Compound & Symmetry & System & Theory & Remark & Result \\
\hline
rutile-structured TiO2 & - & (100) film strained 25% of the way to the lattice of MoO2, space group Pnnm, the ideal rutile cell's axes & LDA & the same calculation in PBEsol on the r2SCAN+rVV10 structure missed its lab check & optical permittivity along a 7.27; optical permittivity along b 7.38; optical permittivity along c 8.86 \\
Zr5Ge3 & P6_3/mcm, hexagonal & r2SCAN-relaxed structure & r2SCAN + SOC & - & mean Fermi velocity 4.00 ×10⁵ m/s \\
(0001)-oriented α-Al2O3 with a hydroxylated surface, 15.3 bridge-bonded OH per nm² & - & reaction O-H* + Si(OEt)4 → O-Si(OEt)3* + EtOH (first ligand exchange), slab model with a 1.37 nm² lateral cell & RPBE//r2SCAN+rVV10 & r2SCAN+rVV10 missed its lab check on barriers; a lower path may exist; the saddle covers only part of the step & activation barrier (from the adsorbed state) 1.49 eV; transition-state energy (relative to the separated reactants) 1.85 eV; reverse barrier (from the adsorbed products) 1.31 eV; overall barrier (largest rise from any state to a later one, desorption included) 2.02 eV \\
CaTiO3 in its defect-pyrochlore form & - & SG I-42d, σij = 0 & HSE06 on r2SCAN+rVV10 geometries & not checked against measurements; the defect-pyrochlore cell's phonons weren't tested & theoretical band gap 1.18 eV \\